Computed values

The point defect Os_Si in 4H-carborundum (4H polytype, charge +1, spin 1/2, on the quasi-cubic site of Si, about Cs symmetry, nucleus: Si with 4 C at 1.87 to 1.91 Å, 3.11 Å from the atom with the most spin, mean of 4 alike) was studied in HSE06, where its Voronoi spin population of the atom equals 0.018 electrons, its s-projected spin magnetization within the atom's PAW sphere equals 0.004 electrons, its p-orbital spin population in the atom's PAW sphere equals 0.011 electrons and its d-orbital spin population in the atom's PAW sphere equals 0.001 electrons.

Within PBEsol on HSE06 geometries, the Se_Si–Cl_i center in elemental silicon (charge 0, spin 1/2, about Cs symmetry, nucleus: Si with 3 Si at 2.33 to 2.36 Å and 1 Se at 2.46 Å, with the most spin, mean of 2 alike) (remark: probably depends on the cell's size; sensitive to the k-mesh) is found to have a Voronoi spin population of the atom of 0.046 electrons.

Ga on Sn's site next to Ta on Sn's site in rutile SnO2 in P42/mnm (charge +1, spin 1/2, about Cs symmetry, nucleus: Sn with 6 O at 2.06 to 2.07 Å, 4.66 Å from the atom with the most spin) was studied in HSE06, where its Voronoi spin population of the atom equals 0.000 electrons.

Within HSE06, the La_Zr–Ti_Zr center in monoclinic zirconium(IV) oxide (charge -2, spin 1/2, about C1 symmetry, nucleus: Ti with 7 O at 1.92 to 2.66 Å, part of the defect and with the most spin) is found to have a Voronoi spin population of the atom of 0.896 electrons, a s-projected spin magnetization within the atom's PAW sphere of 0.005 electrons, a p-orbital spin population in the atom's PAW sphere of 0.007 electrons and a d-orbital spin population in the atom's PAW sphere of 0.864 electrons.

The point defect Ir_Hf in monoclinic hafnium(IV) oxide (charge +2, spin 3/2, about C1 symmetry, nucleus: Hf with 7 O at 2.02 to 2.40 Å, 3.39 Å from the atom with the most spin) was studied in DD-PBE0 on HSE06 geometries (remark: the ground state is unsure), where its Voronoi spin population of the atom equals 0.003 electrons.

Within r²SCAN on HSE06 geometries, the O_As–Sn_Ga center in gallium monoarsenide (charge +1, spin 1/2, about C3v symmetry, nucleus: Ga with 4 As at 2.44 to 2.47 Å, 4.15 Å from the atom with the most spin, mean of 3 alike) (remark: this charge is never the stable one) is found to have a Voronoi spin population of the atom of 0.021 electrons.

Within HSE06, the N_O–Si_Hf center in ordered Hf0.5Zr0.5O2 in Pc (polar orthorhombic phase, Hf and Zr in alternate (001) planes, charge +2, spin 1/2, on the O site with 2 Hf and 2 Zr at a mean 2.19 Å, about C1 symmetry, nucleus: Hf with 7 O at 2.09 to 2.24 Å, 3.5 Å from the atom with the most spin) is found to have a Voronoi spin population of the atom of 0.002 electrons and a d-orbital spin population in the atom's PAW sphere of 0.001 electrons.

Within r²SCAN on HSE06 geometries, the N_O–N_O center in zircon-type hafnium(IV) silicate (charge -1, spin 1/2, about C1 symmetry, nucleus: Si with 3 O at 1.62 to 1.63 Å and 1 N at 1.70 Å, 1.7 Å from the atom with the most spin) (remark: this charge is never the stable one) is found to have a Voronoi spin population of the atom of 0.010 electrons.

The point defect Ni_Si in sinoite (disilicon dinitride oxide) (charge -1, spin 3/2, about C1 symmetry, nucleus: Si with 1 O at 1.63 Å and 3 N at 1.68 to 1.73 Å, 3.0 Å from the atom with the most spin) was studied in r²SCAN on HSE06 geometries, where its Voronoi spin population of the atom equals 0.008 electrons.

The Be_Al–V_N center in aluminium nitride (charge -1, spin 1/2, about Cs symmetry, nucleus: N with 4 Al at 1.87 to 1.92 Å, 3.66 Å from the atom with the most spin, mean of 2 alike) was studied in r²SCAN on HSE06 geometries, where its Voronoi spin population of the atom equals 0.014 electrons.

Within r²SCAN on HSE06 geometries, the N_Ge–O_i center in germanium (at the measured lattice, charge 0, spin 1/2, about C1 symmetry, nucleus: Ge with 4 Ge at 2.44 to 2.45 Å, 2.45 Å from the atom with the most spin) is found to have a Voronoi spin population of the atom of 0.042 electrons.

The F_O–N_O center in hexagonal lanthanum sesquioxide (charge -1, spin 1/2, on the O site with 6 La at a mean 2.73 Å and the O site with 4 La at a mean 2.39 Å, about Cs symmetry, nucleus: F with 6 La at 2.73 to 2.87 Å and 5 O at 3.02 to 3.10 Å, part of the defect, 5.04 Å from the atom with the most spin) was studied in PBEsol on HSE06 geometries (remark: this charge is never the stable one; the defect's images may have set the spin's place), where its Voronoi spin population of the atom equals 0.014 electrons.